At the r2SCAN+rVV10 level, Sr5Cu2F12 (C222) shows a mean atomic volume of 15.2 A^3/atom.